Calculated properties

- beta-Si₃N₄ (space group P6₃/m), pair made of the H interstitial and Si on the N site (Hᵢ–Si_N), 3-fold Si-coordinated N site, mean distance 1.74 Å, total magnetic moment 1 μB for q = -1 and 0 μB for q = -2, metastable configuration for q = -2: HSE06 hybrid DFT (remark: one charge is never the lowest (negative U); the pair isn't bound at some charges) generalized coordinate change ΔQ, charge states -1/-2 2.77 amu^½ Å, largest atom displacement on changing charge state, -1/-2 0.39 Å
- monoclinic ZrO2 (space group P21/c), Mn on Zr's site, net spin 1 μB at charge +2 and 2 μB at charge +1: r2SCAN meta-GGA (remark: the spin is unsure; may be a broken-symmetry spin state; one charge would lose its carrier to a band) generalized coordinate change ΔQ, charge states +2/+1 1.88 amu^½ Å, largest atom displacement on changing charge state, +2/+1 0.18 Å
- InGaZnO₄ (space group P2/m), pair made of the O self-interstitial and the O self-interstitial (Oᵢ–Oᵢ), no cation disorder, net spin moment per supercell 1 μB in charge state +1 and 0 μB in charge state 0: HISS (remark: one charge is never the lowest (negative U); the pair isn't bound at some charges) generalized coordinate change ΔQ, charge states +1/0 5.10 amu^½ Å, largest atom displacement on changing charge state, +1/0 0.69 Å
- zinc-blende GaP (space group F-43m), Pd on Ga's site, net spin 1 μB at charge -2 and 0 μB at charge -3: HISS generalized coordinate change ΔQ, charge states -2/-3 2.05 amu^½ Å, largest atom displacement on changing charge state, -2/-3 0.09 Å
- α-quartz GeO₂, Ti incorporated on the Ge sublattice (TiGe), overall spin moment 1 μB when the defect charge is +1, 0 μB when it is 0: DD-r2SCAN (remark: the same atoms are lower as another defect) generalized coordinate change ΔQ, charge states +1/0 2.67 amu^½ Å, largest atom displacement on changing charge state, +1/0 0.19 Å
- sapphire (Al₂O₃), Re incorporated on the Al sublattice (ReAl), overall spin moment 1 μB when the defect charge is -3, 0 μB when it is -4: DD-r2SCAN (remark: one charge is never the lowest (negative U); an unsure charge correction) generalized coordinate change ΔQ, charge states -3/-4 5.44 amu^½ Å, largest atom displacement on changing charge state, -3/-4 0.60 Å
- BN (space group F-43m), N vacancy (VN), overall spin moment 1 μB when the defect charge is +2, 0 μB when it is +1: HISS generalized coordinate change ΔQ, charge states +2/+1 1.03 amu^½ Å, largest atom displacement on changing charge state, +2/+1 0.15 Å
- interstitial O near the a-HfO₂/a-InGaZnO₄ interface, 1.1 Å into amorphous InGaZnO₄ from interface 1, bonded to 1 Hf + 1 O + 1 Zn at charge +2 and to 2 In + 1 Zn at charge -2: HSE06 hybrid DFT (remark: one site in one model; a metastable level; includes a wider rearrangement of the stack; the defect moves or rebonds away from this site; not converged with the cell's size; this method missed its lab check; includes rebonding) offset ΔQ of the potential energy minima in the configuration coordinate diagram, 0/-1 46.2 amu^½ Å
- interstitial O near the a-Al₂O₃/a-InGa₃Zn₂O₈ interface, located 2.2 Å from interface 1 within a-InGa₃Zn₂O₈, at q = +2 bonded to 1 Al + 1 In + 1 Zn, at q = -2 bonded to 2 Al + 1 Ga + 1 Zn: HSE06 hybrid DFT (remark: one site in one model; a metastable level; the defect moves or rebonds away from this site; not converged with the cell's size; this method missed its lab check; includes rebonding) offset ΔQ of the potential energy minima in the configuration coordinate diagram, +2/+1 14.5 amu^½ Å
- hafnon (HfSiO₄), Co incorporated on the Hf sublattice (CoHf), overall spin moment 6 μB when the defect charge is +1, 5 μB when it is 0: HISS (remark: the same atoms are lower as another defect; the spin is unsure) generalized coordinate change ΔQ, charge states +1/0 3.20 amu^½ Å, largest atom displacement on changing charge state, +1/0 0.23 Å
- HfZrO₄ (space group Pc), pair made of the H interstitial and F incorporated on the O sublattice (Hᵢ–F_O), O site, CN = 1 Hf + 2 Zr, ⟨d⟩ = 2.11 Å, M = 1 μB (q = +1) and 0 μB (q = 0), metastable geometry for q = +1: DD-r2SCAN (remark: one charge is never the lowest (negative U)) generalized coordinate change ΔQ, charge states +1/0 3.49 amu^½ Å, largest atom displacement on changing charge state, +1/0 0.55 Å
- β-SiC, Co incorporated on the Si sublattice (CoSi), overall spin moment 0 μB when the defect charge is +1, 1 μB when it is 0: HISS generalized coordinate change ΔQ, charge states +1/0 0.77 amu^½ Å, largest atom displacement on changing charge state, +1/0 0.06 Å
- zincblende GaAs, Nb incorporated on the Ga sublattice (NbGa), overall spin moment 1 μB when the defect charge is +1, 2 μB when it is 0: r2SCAN meta-GGA generalized coordinate change ΔQ, charge states +1/0 1.25 amu^½ Å, largest atom displacement on changing charge state, +1/0 0.04 Å
- sinoite (Si₂N₂O), Sb incorporated on the Si sublattice (SbSi), overall spin moment 1 μB when the defect charge is 0, 0 μB when it is -1: DD-r2SCAN generalized coordinate change ΔQ, charge states 0/-1 3.16 amu^½ Å, largest atom displacement on changing charge state, 0/-1 0.31 Å
- c-Si, pair made of substitutional Al and substitutional Al (AlSi–AlSi), overall spin moment 0 μB when the defect charge is 0, 1 μB when it is -1: DD-r2SCAN generalized coordinate change ΔQ, charge states 0/-1 1.41 amu^½ Å, largest atom displacement on changing charge state, 0/-1 0.15 Å
- wurtzite GaN (space group P63mc), F on N's site next to Ge on Ga's site, net spin 1 μB at charge +2 and 0 μB at charge +1: DD-r2SCAN (remark: one charge is never the lowest (negative U); the pair isn't bound at some charges) generalized coordinate change ΔQ, charge states +2/+1 2.69 amu^½ Å, largest atom displacement on changing charge state, +2/+1 0.33 Å
- regular O atom (as a self-trapping site) near the interface of amorphous HfO2 on amorphous In3GaZn2O8, d = 1.3 Å from interface 1 into a-In₃GaZn₂O₈, first shell 1 Hf / 2 In: HSE06 hybrid DFT (remark: one site in one model; the glass itself may hold the carrier; this method missed its lab check; includes rebonding) offset ΔQ of the potential energy minima in the configuration coordinate diagram, +2/0 8.9 amu^½ Å
- m-HfO₂, pair made of the H interstitial and Ti incorporated on the Hf sublattice (Hᵢ–Ti_Hf), μ_tot(q = 0) = 1 μB, μ_tot(q = -1) = 0 μB, q = 0 in a metastable atomic configuration: HSE06 hybrid DFT (remark: one charge is never the lowest (negative U)) generalized coordinate change ΔQ, charge states 0/-1 4.81 amu^½ Å, largest atom displacement on changing charge state, 0/-1 1.10 Å
- cubic Sc₂O₃ (space group Ia-3), Mg incorporated on the Sc sublattice (MgSc), Sc site with 6 O ligands, mean bond length 2.12 Å, net spin moment 2 μB when the charge is +1 and 1 μB when it is 0: HISS (remark: the same atoms are lower as another defect) generalized coordinate change ΔQ, charge states +1/0 2.25 amu^½ Å, largest atom displacement on changing charge state, +1/0 0.22 Å
- interstitial H near the interface of pseudomorphic Ge on Si(001), 0.0 Å into the Si from interface 1, bonded to 1 Ge + 1 Si at charge +1, bonded to 1 Si at charge -1: HSE06 hybrid DFT (remark: one site in one model; one charge is only metastable; this method missed its lab check; includes rebonding) offset ΔQ of the potential energy minima in the configuration coordinate diagram, 0/-1 6.8 amu^½ Å
- H_i near the interfaces of the Hf₀.₅Zr₀.₅O₂/SiO₂/Si(001) stack, 2.3 Å into a-Hf₀.₅Zr₀.₅O₂ from interface 2 (first SiO₂-Hf₀.₅Zr₀.₅O₂ interface), bonded to 1 O for q = +1, to 2 Hf for q = -1: HSE06 hybrid DFT (remark: one site in one model; includes a wider rearrangement of the stack; not converged with the cell's size; this method missed its lab check; includes rebonding) offset ΔQ of the potential energy minima in the configuration coordinate diagram, +1/-1 21.6 amu^½ Å